Crystal	System	Theory	Remark	Result
polar-oriented GaN with Si3N4 overlayers	Si atom (bonded to 3 N at 1.75 to 1.77 Å and 1 Si at 2.46 Å; 1.8 Å from the defect's centre; 2.2 Å into the amorphous Si3N4 from the interface at the Ga face (0001) of GaN) at an N vacancy (charge +1; 1.5 Å into the amorphous Si3N4 from the interface at the Ga face (0001) of GaN) in a stack	r2SCAN ΔSCF on HSE06 geometries	atoms' shifts narrowly missed their lab check; one small model of the interface; a bond of the stack has broken; the frozen core made Si's shifts 12% too large in test molecules	Si 2p core-level shift relative to the same atom in the defect-free structure -0.40 eV
polar Pca2₁ HfO2 containing Sc on 6.25% of cation sites together with compensating O-site vacancies on 1.56% of O sites	(111) growth plane, -2% biaxial strain, disorder represented by a single quasi-random Hf30Sc2O63 supercell	HSE06 on r2SCAN+rVV10 geometries	not checked against measurements	theoretical band gap (counting any defect levels) 5.00 eV